When MgB7 in Imma is calculated with BSE on r2SCAN, the B K-edge linear dichroism is 1.70 Mb.

When Fe2Pd6Cu in Fmmm is calculated with r²SCAN, the crystallographic density Dx is 10.63 g cm⁻³, the energy relative to competing phases is -2 meV atom⁻¹, the cohesive energy per atom is 4.37 eV atom⁻¹ and the Fermi-level density of states is 0.56 per eV per atom.

We ran r²SCAN on MoBO3 in P-62c and found that its volume per atom is 10.2 Å^3/atom.

When FeWO3N in P-1 is calculated with r2SCAN+U, the crystallographic density Dx is 7.71 g cm⁻³ and the energy relative to competing phases is 123 meV atom⁻¹.

We ran r²SCAN on LiCa2MgN2 in R3m and found that its computed band gap is 0.00 eV.

When the (001) surface of Sc3B4O in Imm2 is calculated with r²SCAN, the surface energy σ is 0.79 J/m^2.

When MgNiBe4 in F-43m is calculated with r²SCAN, the crystallographic density Dx is 3.45 g cm⁻³, the cohesive energy per atom is 3.78 eV atom⁻¹ and the Fermi-level density of states is 0.102 per eV per atom.

When CeTa3Se6 in P6_322 (temperature: 300) is calculated with Boltzmann equation in r2SCAN (remark: without scattering by spins), the average lattice thermal conductivity at 300 K from the Boltzmann transport equation with r2SCAN is 5.56 W m-1 K-1, the smallest principal value of the lattice thermal conductivity tensor at 300 K calculated with the r²SCAN functional is 2.68 W m-1 K-1 and the κL,max/κL,min (r2SCAN, 300 K) is 2.6.

When Au2Hg3 in P4_132 is calculated with r²SCAN, the volume per atom is 20.9 Å^3/atom.

We ran r²SCAN on W5Ir2B14 in P2_1/m and found that its heat of formation is -0.34 eV atom⁻¹.

In experiments on CdGeP2 (I-42d), the thermal conductivity is 0.11 W/(cm K), or 11 W/(m K) (polycrystal, 298.2 K, n-type, stoichiometric). We ran r²SCAN on CdGeP2 chalcopyrite (temperature: 300) and found that its lattice thermal conductivity κL in the c direction at 300 K from the phonon BTE with the r2SCAN functional is 14.03 W m-1 K-1.

We ran r²SCAN on the LiPd3H4(001) surface in Pbam and found that its E_vac − EF is 4.28 eV.